Relaxed structures from a DFT study of these cases:
- an N vacancy with added 2 H near the interface of Al2O3 on GaN(0001)
- an N vacancy near the interface of Al2O3 on GaN(0001)

They can include metastable forms and reference structures, such as a clean host or a free molecule. Learned potentials proposed many of the starting structures, and made any amorphous part.

A periodic cell (Al52Ga75H6N74O79, charge +2, net moment 1 μB), relaxed in r2SCAN:
286
Lattice="11.4785 0 0 -0.4415 11.47 0 -0.3313 -0.3754 23.6772" pbc="T T T"
N 7.872 5.502 0.039
N 0.802 10.091 0.037
N 8.753 2.466 0.114
N 2.535 4.01 0.074
N 10.963 4.792 0.13
N 6.977 8.559 0.147
N 6.553 0.182 0.222
N 0.344 1.693 0.194
N 4.761 6.269 0.165
N 3.917 9.373 0.183
N 1.695 7.069 0.252
N 10.053 7.836 0.295
N 9.167 10.894 0.284
Ga 5.17 1.488 0.656
Ga 2.17 2.197 0.68
Ga 7.363 3.744 0.656
Ga 4.326 4.471 0.726
Ga 2.553 10.633 0.726
Ga 8.313 0.737 0.836
Ga 10.486 3.016 0.762
Ga 1.238 5.249 0.782
Ga 9.584 6.01 0.793
Ga 6.57 6.757 0.754
Ga 3.498 7.582 0.797
Ga 0.35 8.364 0.821
Ga 5.686 9.837 0.802
Ga 10.977 11.339 0.787
Ga 8.695 9.09 0.877
N 5.199 1.447 2.658
N 2.125 2.204 2.665
N 10.521 2.985 2.737
N 7.409 3.739 2.669
N 4.327 4.493 2.698
N 1.251 5.273 2.744
N 6.555 6.797 2.72
N 3.462 7.576 2.745
N 5.674 9.869 2.745
N 2.549 10.632 2.699
N 10.971 11.379 2.74
N 8.307 0.7 2.772
N 9.63 6.023 2.757
N 0.367 8.337 2.767
N 8.742 9.099 2.808
Ga 6.526 0.196 3.345
Ga 3.449 0.94 3.323
Ga 0.373 1.695 3.338
Ga 8.731 2.493 3.335
Ga 5.656 3.218 3.309
Ga 2.576 3.973 3.311
Ga 7.854 5.506 3.342
Ga 4.791 6.275 3.314
Ga 1.698 7.064 3.349
Ga 3.894 9.383 3.327
Ga 10.963 4.771 3.358
Ga 10.072 7.812 3.381
Ga 6.972 8.578 3.384
Ga 0.811 10.116 3.393
Ga 9.197 10.891 3.384
N 6.543 0.2 5.305
N 3.436 0.939 5.299
N 0.358 1.695 5.324
N 8.741 2.481 5.317
N 5.662 3.226 5.284
N 2.58 3.967 5.296
N 7.868 5.519 5.305
N 4.795 6.285 5.274
N 1.711 7.066 5.33
N 10.079 7.806 5.344
N 6.984 8.596 5.335
N 3.9 9.395 5.28
N 9.207 10.889 5.344
N 10.987 4.774 5.371
N 0.799 10.097 5.354
Ga 3.507 7.6 5.839
Ga 8.309 0.683 5.938
Ga 5.202 1.451 5.93
Ga 10.496 2.968 5.851
Ga 7.411 3.751 5.932
Ga 4.35 4.508 5.894
Ga 1.31 5.277 5.863
Ga 6.553 6.806 5.929
Ga 5.664 9.89 5.931
Ga -0.069 -0.093 5.995
Ga 2.123 2.192 5.956
Ga 9.613 6.035 5.968
Ga 0.359 8.31 5.982
Ga 8.758 9.1 5.957
Ga 2.562 10.629 5.957
H 0.163 3.348 7.609
N 4.344 4.522 7.848
N 3.63 7.686 7.784
N 8.345 0.7 7.901
N 5.185 1.456 7.885
N 2.084 2.23 7.939
N 10.71 3.061 7.949
N 7.432 3.748 7.896
N 9.505 6.054 7.921
N 6.527 6.837 7.879
N 0.348 8.22 7.944
N 8.755 9.117 7.913
N 5.681 9.931 7.882
N 2.537 10.633 7.914
N -0.484 11.331 7.964
H 2.657 7.584 8.052
Ga 5.641 3.225 8.508
Ga 2.637 3.988 8.548
Ga 4.787 6.301 8.487
Ga 6.975 8.635 8.516
Ga 3.934 9.458 8.54
Ga 6.539 0.224 8.553
Ga 3.439 0.933 8.584
Ga 8.657 2.443 8.575
Ga 7.772 5.55 8.582
Ga 9.998 7.819 8.601
Ga 0.828 10 8.633
Ga 9.211 10.877 8.595
Ga 0.414 1.553 8.736
Ga 1.079 6.562 8.695
Ga 10.714 4.889 8.817
N 5.622 3.25 10.426
N 4.755 6.314 10.395
N 6.97 8.669 10.444
N 6.491 0.248 10.495
N 3.396 0.911 10.531
N 8.747 2.451 10.469
N 2.576 3.962 10.495
N 7.779 5.539 10.538
N 3.845 9.366 10.46
N 9.212 10.875 10.534
N 1.646 6.957 10.555
N 10.04 7.737 10.552
N 0.797 9.976 10.586
N 0.342 1.6 10.678
N 10.797 4.709 10.729
Ga 7.379 3.724 11.07
Ga 4.371 4.556 11.082
Ga 1.196 5.16 11.101
Ga 6.474 6.884 11.088
Ga 3.449 7.573 11.052
Ga 8.747 9.103 11.119
Ga 5.619 9.923 11.082
Ga 8.274 0.651 11.191
Ga 5.147 1.51 11.174
Ga 2.133 2.184 11.239
Ga 10.457 2.869 11.237
Ga 2.532 10.591 11.217
Ga 0.314 8.206 11.285
Ga -0.518 11.218 11.337
Ga 9.472 6.038 11.37
H 8.325 0.64 12.72
O 6.553 7.42 12.836
O 4.782 1.924 12.938
O 7.313 3.35 12.87
O 4.764 4.776 12.912
O 1.132 4.995 12.905
O 3.851 7.51 12.855
O 9.056 8.95 12.935
O 5.291 10.031 12.88
O 1.834 2.439 13.054
O 10.385 2.959 13.141
O -0.265 10.675 13.112
O 2.525 10.827 13.078
O 8.977 6.134 13.182
O 0.205 7.81 13.165
Al 8.101 7.685 13.701
Al 5.594 3.294 13.76
Al 0.5 3.57 13.85
Al 5.258 8.417 13.816
Al 8.692 2.899 13.941
Al 4.023 6.084 13.907
Al 0.84 6.367 13.989
Al 4.119 10.946 13.969
Al 10.547 9.175 14.116
Al 1.119 11.102 14.323
Al 2.849 2.371 14.535
O 8.655 1.313 14.764
O 2.442 6.2 14.773
O -0.294 5.214 14.852
O 6.946 8.644 14.866
O 5.551 0.483 15.023
O 4.131 3.568 14.993
Al 9.327 5.748 14.961
O 5.071 6.886 15.045
O 4.219 9.447 14.976
O 9.642 7.636 15.118
O 3.083 0.697 15.184
O 0.433 0.757 15.207
O 6.679 2.975 15.213
O 8.967 4.03 15.21
O 0.695 9.58 15.232
O 9.43 10.247 15.234
Al 10.152 0.5 15.392
O 1.383 3.113 15.375
Al 7.036 1.169 15.615
O 7.513 5.957 15.665
Al 7.946 9.654 15.967
Al 6.483 7.333 16.136
Al 7.448 4.231 16.305
Al 4.521 0.845 16.518
Al 2.435 6.509 16.517
O 7.251 11.107 16.589
Al 0.63 1.983 16.663
Al 4.325 3.959 16.727
Al -0.155 5.103 16.664
Al 4.068 9.179 16.672
O 10.327 1.481 16.841
O 0.737 6.569 16.849
O 2.602 8.225 16.861
Al 0.963 9.053 16.898
O 9.725 5.843 16.969
Al 9.602 7.628 17.054
O 7.951 8.279 17.095
O 6.154 1.466 17.222
O 3.799 2.36 17.273
O 5.905 4.524 17.36
O 3.209 5.209 17.415
O 5.317 8.063 17.353
O 10.748 8.92 17.449
O 0.032 3.588 17.516
O 3.988 10.767 17.476
O 8.496 3.836 17.784
Al 9.54 2.469 18.042
Al 7.139 0.388 18.106
O 1.517 1.404 18.138
O 1.549 9.849 18.472
Al 9.052 5.373 18.712
O 8.492 1.201 18.778
Al 3.284 2.316 18.967
O 9.687 7.228 19.015
Al 5.071 7.685 19.071
Al 10.273 9.328 19.131
Al 1.537 -0.025 19.211
Al 5.884 4.64 19.192
O 5.907 10.807 19.271
O -0.627 11.039 19.318
Al 0.311 3.482 19.392
O 2.138 3.681 19.373
Al 2.923 5.328 19.38
O 4.643 6.016 19.419
O 1.663 6.647 19.443
O 3.748 8.82 19.442
O 8.684 10.139 19.37
Al 4.097 10.659 19.376
O 10.562 2.215 19.502
O 10.704 4.973 19.454
O 3.395 0.605 19.611
Al 9.867 0.517 19.691
O 4.806 3.269 19.663
O 7.523 5.216 19.707
Al 1.943 8.45 19.652
Al -0.201 6.678 19.828
O 6.502 8.101 19.938
Al 7.115 9.695 19.87
O 0.112 8.511 20.087
O 1.585 -0.282 21.144
O 6.737 2.086 21.347
O 0.532 3.627 21.319
O 3.039 5.153 21.306
O 3.985 10.629 21.335
O 9.334 0.641 21.424
Al 5.242 2.939 21.538
O 5.804 4.77 21.535
O 2.04 8.644 21.477
O 3.411 2.292 21.558
O 8.964 3.865 21.583
Al 7.601 5.135 21.639
O 10.79 6.324 21.569
O 7.244 9.764 21.642
Al 3.17 0.462 21.669
O 8.025 6.921 21.728
O 4.838 7.645 21.746
O 10.03 9.267 21.748
Al 2.237 3.648 21.85
Al 0.479 9.591 21.762
Al 8.354 2.14 21.894
Al 10.608 4.526 21.916
Al 6.638 8.073 21.88
Al 4.482 5.901 21.974
Al 3.669 9.005 21.999
Al 9.63 7.531 22.142
Al 8.769 10.483 22.138
H -0.017 1.298 22.85
H 6.258 -0.218 22.877
H 1.359 6.722 22.908
N 3.102 0.516 23.65
N 5.272 2.867 23.648

A periodic cell (Al52Ga75H6N74O79, charge +2, net moment 1 μB), relaxed in r2SCAN:
286
Lattice="11.4785 0 0 -0.4415 11.47 0 -0.3313 -0.3754 23.6772" pbc="T T T"
N 7.854 5.5 0.03
N 0.795 10.085 0.046
N 8.736 2.46 0.099
N 2.523 4.011 0.084
N 10.948 4.788 0.127
N 6.969 8.558 0.149
N 6.543 0.18 0.222
N 0.346 1.685 0.188
N 4.746 6.268 0.177
N 3.905 9.369 0.194
N 1.685 7.063 0.263
N 10.049 7.841 0.293
N 9.16 10.895 0.286
Ga 5.161 1.486 0.659
Ga 2.163 2.202 0.701
Ga 10.473 2.998 0.733
Ga 7.355 3.74 0.655
Ga 4.311 4.469 0.742
Ga 2.544 10.634 0.733
Ga 8.303 0.737 0.837
Ga 1.222 5.245 0.789
Ga 9.563 6.015 0.772
Ga 6.557 6.757 0.754
Ga 3.483 7.579 0.813
Ga 0.345 8.358 0.834
Ga 5.678 9.836 0.802
Ga 10.971 11.338 0.793
Ga 8.688 9.092 0.877
N 5.191 1.443 2.66
N 2.117 2.222 2.692
N 10.502 2.953 2.694
N 7.406 3.732 2.668
N 4.307 4.492 2.723
N 9.595 6.032 2.728
N 6.539 6.799 2.72
N 5.667 9.867 2.744
N 2.539 10.639 2.706
N 10.968 11.378 2.746
N 8.298 0.696 2.772
N 1.211 5.264 2.758
N 3.441 7.571 2.768
N 0.367 8.324 2.787
N 8.737 9.099 2.808
Ga 6.521 0.194 3.348
Ga 3.44 0.949 3.332
Ga 5.654 3.212 3.303
Ga 10.896 4.739 3.273
Ga 7.834 5.503 3.337
Ga 4.782 6.277 3.32
Ga 3.886 9.39 3.321
Ga 0.361 1.7 3.35
Ga 8.731 2.483 3.353
Ga 2.545 3.999 3.358
Ga 1.681 7.033 3.389
Ga 10.063 7.806 3.374
Ga 6.967 8.579 3.383
Ga 0.805 10.113 3.399
Ga 9.191 10.893 3.386
N 6.549 0.204 5.305
N 3.435 0.956 5.307
N 0.371 1.702 5.329
N 8.768 2.47 5.326
N 5.696 3.204 5.278
N 10.78 4.713 5.26
N 7.841 5.517 5.302
N 4.798 6.292 5.286
N 10.082 7.806 5.34
N 6.987 8.599 5.336
N 3.914 9.431 5.276
N 9.21 10.892 5.344
N 2.593 4.01 5.357
H 0.253 5.038 5.382
N 1.738 7.062 5.378
N 0.802 10.093 5.358
Ga 3.556 7.66 5.835
Ga 5.207 1.441 5.94
Ga 7.443 3.733 5.945
Ga 4.434 4.483 5.888
Ga 6.558 6.813 5.936
Ga 5.681 9.905 5.939
Ga -0.065 -0.088 5.998
Ga 8.312 0.688 5.955
Ga 2.121 2.213 5.973
Ga 10.519 2.929 5.993
Ga 9.562 6.059 5.964
Ga 0.359 8.311 5.992
Ga 8.763 9.109 5.957
Ga 2.558 10.646 5.96
Ga 1.881 5.452 6.408
N 3.658 7.686 7.791
N 8.328 0.689 7.913
N 5.183 1.45 7.894
N 2.101 2.215 7.942
N 7.439 3.738 7.903
N 4.376 4.517 7.855
N 9.552 6.035 7.915
N 6.555 6.834 7.886
N 8.757 9.118 7.912
N 5.683 9.93 7.888
N 2.538 10.623 7.916
N -0.043 -0.108 7.962
N 10.559 2.989 7.963
N 0.329 8.251 7.951
H 2.687 7.592 8.064
Ga 5.688 3.206 8.52
Ga 4.82 6.3 8.5
Ga 6.98 8.64 8.521
Ga 6.55 0.228 8.564
Ga 3.44 0.913 8.593
Ga 8.753 2.45 8.565
Ga 2.743 3.871 8.604
Ga 7.799 5.53 8.581
Ga 9.982 7.815 8.602
Ga 3.942 9.465 8.55
Ga 0.813 10.041 8.636
Ga 9.211 10.89 8.591
Ga 0.358 1.659 8.666
Ga 10.735 4.75 8.72
Ga 1.04 6.635 8.722
N 5.622 3.245 10.436
N 4.763 6.313 10.401
N 6.974 8.667 10.448
N 6.481 0.244 10.506
N 3.395 0.908 10.538
N 8.73 2.435 10.494
N 2.59 3.962 10.504
N 7.786 5.53 10.535
N 10.043 7.735 10.548
N 3.845 9.363 10.467
N 9.213 10.875 10.532
N 0.337 1.614 10.647
N 1.644 6.957 10.55
N 0.797 9.982 10.587
N 10.812 4.702 10.664
Ga 7.386 3.709 11.074
Ga 4.389 4.558 11.098
Ga 1.188 5.15 11.082
Ga 6.49 6.879 11.091
Ga 3.459 7.573 11.056
Ga 8.752 9.108 11.119
Ga 5.622 9.921 11.088
Ga 8.269 0.65 11.201
Ga 5.143 1.507 11.186
Ga 2.115 2.169 11.235
Ga 10.448 2.867 11.222
Ga 2.531 10.589 11.223
Ga 9.486 6.025 11.344
Ga 0.308 8.22 11.291
Ga -0.518 11.238 11.321
H 8.304 0.583 12.731
O 6.558 7.41 12.839
O 4.765 1.938 12.946
O 7.305 3.354 12.882
O 4.768 4.781 12.92
O 1.119 4.999 12.887
O 3.848 7.505 12.858
O 9.061 8.948 12.933
O 5.29 10.02 12.886
O 1.829 2.441 13.048
O 10.383 2.97 13.131
O -0.264 10.682 13.103
O 2.527 10.823 13.082
O 8.994 6.129 13.166
O 0.211 7.816 13.162
Al 8.11 7.678 13.698
Al 5.594 3.298 13.768
Al 0.498 3.57 13.842
Al 5.262 8.41 13.82
Al 8.696 2.9 13.934
Al 4.018 6.081 13.914
Al 0.836 6.366 13.981
Al 4.119 10.933 13.973
Al 10.546 9.184 14.111
Al 1.115 11.107 14.321
Al 2.854 2.373 14.525
O 8.651 1.317 14.764
O -0.293 5.213 14.848
O 2.434 6.197 14.771
O 6.946 8.64 14.863
O 5.546 0.482 15.021
O 4.125 3.579 14.994
Al 9.328 5.742 14.951
O 5.068 6.884 15.049
O 4.22 9.439 14.981
O 9.639 7.632 15.112
O 3.076 0.7 15.186
O 0.426 0.76 15.202
O 6.668 2.975 15.225
O 8.965 4.027 15.208
O 0.69 9.584 15.231
O 9.426 10.248 15.23
Al 10.146 0.502 15.391
O 1.382 3.113 15.368
Al 7.031 1.17 15.615
O 7.511 5.955 15.657
Al 7.943 9.652 15.963
Al 6.483 7.331 16.137
Al 7.445 4.231 16.304
Al 4.514 0.843 16.517
Al 2.427 6.507 16.517
O 7.248 11.104 16.587
Al 0.628 1.985 16.658
Al 4.322 3.961 16.728
Al -0.158 5.101 16.661
Al 4.064 9.175 16.676
O 10.324 1.479 16.842
O 0.73 6.567 16.852
O 2.595 8.224 16.859
Al 0.958 9.055 16.896
O 9.72 5.839 16.966
Al 9.599 7.624 17.049
O 7.949 8.276 17.092
O 6.146 1.459 17.223
O 3.795 2.361 17.271
O 5.901 4.529 17.362
O 3.203 5.209 17.415
O 5.315 8.061 17.356
O 10.743 8.918 17.446
O 0.03 3.587 17.514
O 3.98 10.765 17.478
O 8.491 3.835 17.785
Al 9.534 2.467 18.041
Al 7.132 0.382 18.105
O 1.515 1.403 18.136
O 1.542 9.848 18.473
Al 9.046 5.371 18.712
O 8.485 1.198 18.776
Al 3.27 2.314 18.96
O 9.682 7.223 19.012
Al 5.063 7.684 19.072
Al 10.268 9.327 19.128
Al 1.531 -0.026 19.212
Al 5.873 4.641 19.193
O 5.9 10.804 19.273
O -0.633 11.038 19.316
Al 0.304 3.481 19.391
O 2.128 3.68 19.372
Al 2.915 5.325 19.383
O 4.633 6.016 19.421
O 1.657 6.646 19.445
O 3.74 8.82 19.443
O 8.677 10.135 19.367
Al 4.09 10.659 19.38
O 10.555 2.213 19.5
O 10.696 4.969 19.457
O 3.387 0.604 19.614
Al 9.86 0.515 19.688
O 4.79 3.273 19.662
O 7.513 5.216 19.707
Al 1.935 8.449 19.655
Al -0.208 6.676 19.827
O 6.492 8.099 19.942
Al 7.109 9.693 19.872
O 0.104 8.509 20.087
O 1.575 -0.284 21.149
O 6.718 2.087 21.341
O 0.524 3.624 21.321
O 3.029 5.15 21.312
O 3.973 10.627 21.342
O 9.322 0.639 21.419
Al 5.226 2.942 21.536
O 5.79 4.771 21.535
O 2.031 8.641 21.48
O 3.4 2.291 21.565
O 8.952 3.863 21.578
Al 7.589 5.135 21.637
O 10.783 6.324 21.569
O 7.24 9.762 21.643
Al 3.159 0.463 21.675
O 8.02 6.922 21.729
O 10.025 9.271 21.749
O 4.828 7.643 21.754
Al 0.471 9.59 21.767
Al 8.337 2.137 21.884
Al 2.227 3.647 21.859
Al 10.598 4.524 21.911
Al 6.63 8.071 21.882
Al 4.469 5.899 21.984
Al 3.659 9.003 22.007
Al 9.626 7.534 22.139
Al 8.763 10.485 22.14
H 0.009 1.28 22.843
H 6.248 -0.219 22.877
H 1.35 6.717 22.919
N 3.09 0.518 23.659
N 5.259 2.868 23.657

A periodic cell (Al52Ga75H6N74O79, charge +2, net moment 1 μB), relaxed in r2SCAN:
286
Lattice="11.4785 0 0 -0.4415 11.47 0 -0.3313 -0.3754 23.6772" pbc="T T T"
N 7.821 5.509 0.023
N 0.772 10.109 0.025
N 8.703 2.467 0.092
N 2.496 4.023 0.09
N 10.921 4.801 0.116
N 6.936 8.566 0.146
N 6.509 0.188 0.222
N 0.325 1.701 0.184
N 4.72 6.269 0.17
N 3.88 9.384 0.18
N 1.657 7.077 0.252
N 10.014 7.854 0.27
N 9.133 10.905 0.277
Ga 5.133 1.499 0.665
Ga 2.138 2.219 0.715
Ga 10.442 3.007 0.717
Ga 7.321 3.75 0.652
Ga 2.521 10.645 0.729
Ga 8.271 0.742 0.828
Ga 4.275 4.48 0.764
Ga 1.193 5.256 0.784
Ga 9.531 6.029 0.752
Ga 6.525 6.764 0.755
Ga 3.466 7.593 0.787
Ga 0.307 8.383 0.793
Ga 5.646 9.844 0.807
Ga 10.943 11.353 0.78
Ga 8.656 9.101 0.865
N 5.159 1.455 2.666
N 2.086 2.249 2.716
N 10.462 2.959 2.674
N 7.358 3.74 2.667
N 9.55 6.049 2.704
N 6.492 6.803 2.724
N 3.425 7.589 2.732
N 0.314 8.368 2.736
N 2.516 10.646 2.707
N 10.932 11.394 2.732
N 8.26 0.696 2.761
N 4.244 4.504 2.76
N 1.172 5.298 2.759
N 8.697 9.107 2.796
N 5.628 9.87 2.751
Ga 10.849 4.753 3.243
Ga 6.484 0.197 3.349
Ga 3.41 0.959 3.334
Ga 0.324 1.712 3.338
Ga 8.687 2.486 3.334
Ga 5.605 3.226 3.323
Ga 7.794 5.511 3.33
Ga 4.734 6.29 3.345
Ga 1.649 7.105 3.28
Ga 10.027 7.819 3.35
Ga 3.854 9.384 3.345
Ga 2.477 4.031 3.418
Ga 6.932 8.581 3.383
Ga 0.771 10.137 3.382
Ga 9.156 10.897 3.374
N 10.698 4.688 5.193
N 6.504 0.183 5.308
N 3.414 0.945 5.309
N 0.341 1.696 5.315
N 8.702 2.447 5.302
N 5.623 3.221 5.295
N 7.799 5.517 5.293
N 4.741 6.291 5.314
N 1.697 7.194 5.255
N 10.05 7.805 5.318
N 6.957 8.59 5.336
N 3.868 9.378 5.311
N 0.774 10.111 5.341
N 9.179 10.882 5.334
H 0.171 4.97 5.41
H 1.523 6.202 5.402
N 2.468 4.051 5.489
Ga 8.27 0.666 5.945
Ga 5.184 1.444 5.947
Ga 10.454 2.901 5.943
Ga 7.395 3.732 5.931
Ga 4.336 4.502 5.944
Ga 9.531 6.053 5.934
Ga 6.514 6.805 5.938
Ga 3.479 7.603 5.928
Ga 5.638 9.878 5.943
Ga 11.379 -0.085 5.981
Ga 2.097 2.174 5.979
Ga 0.303 8.346 5.969
Ga 8.733 9.098 5.955
Ga 2.538 10.631 5.962
Ga 1.466 4.842 7.019
N -0.055 -0.103 7.944
N 8.306 0.645 7.903
N 5.195 1.432 7.9
N 10.532 2.905 7.913
N 7.475 3.724 7.887
N 4.455 4.488 7.893
N 9.582 6.031 7.886
N 6.557 6.818 7.887
N 3.465 7.56 7.884
N 0.362 8.277 7.928
N 8.789 9.081 7.91
N 5.652 9.868 7.895
N 2.543 10.611 7.919
N 2.121 2.205 7.966
Ga 8.744 2.406 8.547
Ga 5.74 3.185 8.521
Ga 4.816 6.293 8.514
Ga 7.002 8.613 8.516
Ga 3.904 9.379 8.547
Ga 6.534 0.179 8.559
Ga 3.462 0.889 8.606
Ga 10.745 4.695 8.561
Ga 7.823 5.52 8.563
Ga 10.067 7.779 8.593
Ga 0.8 10.091 8.623
Ga 9.209 10.866 8.578
Ga 0.372 1.648 8.662
Ga 2.869 3.83 8.726
Ga 1.765 7.221 8.651
N 5.674 3.236 10.436
N 4.814 6.309 10.426
N 7.012 8.657 10.444
N 6.515 0.233 10.501
N 3.427 0.904 10.549
N 8.773 2.435 10.475
N 10.912 4.726 10.494
N 7.841 5.519 10.518
N 10.091 7.739 10.534
N 3.874 9.357 10.478
N 9.243 10.873 10.518
N 0.38 1.621 10.642
N 2.671 3.944 10.598
N 1.725 7.01 10.554
N 0.822 9.997 10.576
Ga 1.254 5.188 10.999
Ga 7.433 3.703 11.069
Ga 4.463 4.552 11.132
Ga 6.548 6.867 11.09
Ga 3.538 7.576 11.114
Ga 8.791 9.103 11.103
Ga 5.66 9.911 11.076
Ga 8.306 0.649 11.188
Ga 5.185 1.502 11.183
Ga 10.502 2.903 11.156
Ga 2.559 10.589 11.227
Ga 2.156 2.164 11.274
Ga 9.553 6.02 11.289
Ga 0.342 8.231 11.28
Ga -0.495 11.252 11.315
H 8.342 0.588 12.718
O 1.083 5.036 12.816
O 6.606 7.391 12.842
O 4.808 1.944 12.929
O 7.335 3.352 12.877
O 4.833 4.791 12.945
O 3.895 7.499 12.903
O 9.097 8.956 12.919
O 5.338 9.996 12.878
O 1.835 2.458 13.078
O 10.399 3.017 13.069
O 9.056 6.124 13.126
O -0.233 10.706 13.095
O 2.563 10.832 13.092
O 0.247 7.849 13.156
Al 8.162 7.675 13.686
Al 5.616 3.296 13.766
Al 0.499 3.608 13.814
Al 5.314 8.389 13.83
Al 8.734 2.9 13.901
Al 4.05 6.062 13.944
Al 0.849 6.377 13.949
Al 4.171 10.898 13.95
Al 10.577 9.207 14.094
Al 1.138 11.144 14.327
Al 2.824 2.408 14.577
O 8.656 1.325 14.746
O -0.277 5.22 14.821
O 2.44 6.182 14.756
Al 9.349 5.732 14.925
O 6.973 8.632 14.856
O 5.535 0.485 15.008
O 4.118 3.602 14.992
O 4.26 9.427 14.978
O 5.095 6.87 15.074
O 9.653 7.624 15.092
O 3.042 0.736 15.216
O 0.415 0.788 15.186
O 6.664 2.98 15.229
O 8.986 4.016 15.19
O 0.705 9.618 15.229
O 9.439 10.247 15.219
Al 10.142 0.503 15.385
O 1.347 3.157 15.38
Al 7.028 1.174 15.601
O 7.537 5.95 15.637
Al 7.957 9.651 15.956
Al 6.512 7.326 16.143
Al 7.459 4.232 16.292
Al 4.502 0.845 16.506
Al 2.427 6.505 16.506
Al -0.149 5.078 16.636
O 7.254 11.107 16.57
Al 0.607 1.986 16.654
Al 4.337 3.972 16.727
Al 4.073 9.171 16.671
O 10.314 1.456 16.849
O 2.593 8.226 16.842
O 0.739 6.536 16.853
Al 0.97 9.087 16.89
O 9.735 5.829 16.951
Al 9.62 7.612 17.029
O 7.968 8.271 17.081
O 6.139 1.452 17.208
O 3.796 2.373 17.26
O 5.913 4.543 17.358
O 3.211 5.216 17.41
O 5.329 8.068 17.357
O 10.755 8.913 17.431
O -0.016 3.573 17.519
O 3.971 10.765 17.465
O 8.492 3.836 17.775
Al 9.542 2.473 18.036
Al 7.132 0.383 18.092
O 1.508 1.409 18.124
O 1.542 9.861 18.47
Al 9.043 5.371 18.701
O 8.476 1.208 18.769
Al 3.253 2.323 18.943
O 9.681 7.223 18.995
Al 5.053 7.689 19.068
Al 10.257 9.328 19.109
Al 1.52 -0.015 19.206
Al 5.866 4.65 19.19
O 5.89 10.81 19.26
O -0.645 11.039 19.3
Al 0.29 3.483 19.397
O 2.109 3.688 19.354
Al 2.906 5.327 19.375
O 4.623 6.024 19.419
O 1.649 6.652 19.444
O 3.731 8.827 19.436
O 8.664 10.135 19.351
Al 4.077 10.67 19.368
O 10.55 2.209 19.507
O 10.683 4.967 19.469
O 3.377 0.617 19.604
Al 1.925 8.455 19.648
Al 9.847 0.516 19.681
O 4.77 3.287 19.651
O 7.508 5.22 19.699
Al -0.214 6.68 19.82
O 6.479 8.105 19.942
Al 7.096 9.698 19.867
O 0.091 8.517 20.075
O 1.559 -0.266 21.137
O 6.689 2.093 21.341
O 0.512 3.63 21.322
O 3.013 5.15 21.306
O 3.957 10.641 21.334
O 9.298 0.645 21.41
Al 5.199 2.953 21.529
O 5.773 4.777 21.523
O 2.014 8.658 21.47
O 3.381 2.302 21.564
O 8.93 3.868 21.574
Al 7.57 5.141 21.63
O 10.766 6.337 21.561
O 7.221 9.768 21.638
Al 3.142 0.475 21.673
O 7.996 6.928 21.721
O 4.805 7.649 21.749
O 10.006 9.282 21.733
Al 0.452 9.606 21.75
Al 8.31 2.142 21.876
Al 2.209 3.655 21.867
Al 10.578 4.534 21.895
Al 6.607 8.078 21.879
Al 4.451 5.903 21.977
Al 3.642 9.016 21.996
Al 9.601 7.546 22.119
Al 8.742 10.493 22.133
H 0.005 1.297 22.84
H 6.207 -0.213 22.877
H 1.322 6.719 22.908
N 3.062 0.534 23.663
N 5.223 2.884 23.665
